Simulation summary

Compound, System, Functional, Remark, Principal component of A(¹⁷⁷Hf) with the smallest absolute value [MHz], ¹⁷⁷Hf HFC principal value A_ii (second largest in magnitude) [MHz], Largest-magnitude principal value of the ¹⁷⁷Hf hyperfine tensor [MHz]
baddeleyite-type hafnium oxide, "hafnium-site scandium adjacent to hafnium-site tantalum, charge -1, spin 1/2, about C1 symmetry, nucleus: Hf with 7 O at 2.05 to 2.25 Å, 3.44 Å from the atom with the most spin", HSE, hardly checked against measurements for such a metal; the isotropic part lacks core polarization, 12.0, 12.5, 13.1